When a Zn atom (bonded to 4 O; 3.01 Å from the defect) at interstitial H (charge -1; as H on metal; nearest metals In at 1.8 Å, Zn at 2.2 Å, Zn at 2.5 Å, In at 2.7 Å and In at 3.0 Å) in amorphous ternary oxide containing indium and zinc in a mole ratio of 2 to 1 is calculated with DFT-r2SCAN (remark: such values missed their lab check; a learned potential made the glass; usually not the lowest form at this charge; includes a lasting rearrangement of the glass), the ⁶⁷Zn quadrupole coupling constant (C_Q) is 23.6 MHz and the asymmetry ηQ of the quadrupole coupling tensor is 0.61.